- TiN(111), with a full layer of O in the places of the next N, and H on one O in three versus methylated amorphous SiO2 (a model of SiOCH), with 2.8 Si-CH3 and 1.4 OH per nm², initial uptake of bis(ethylcyclopentadienyl)ruthenium after the inhibitor bis(dimethylamino)dimethylsilane (100 Pa; a layer with a one-molecule gap in each cell wherever it stays, which leaves SiOCH with none), precursor supplied at 10 Pa: transition-state theory on r2SCAN+rVV10 (no better than guessing on published processes) (remark: this method missed its lab check on sticking probabilities; first steps on ideal surfaces, not a film's selectivity; one patch of a glass that a learned potential made; the slab may have a lower form; this approach missed its lab check on selectivity; uptake on SiOCH may be too high; uptake on oxidised TiN is rough) log10 of the uptake rate on oxidised TiN over that on SiOCH at 250 °C 4.3, log10 of the uptake rate on oxidised TiN over that on SiOCH at 350 °C 2.8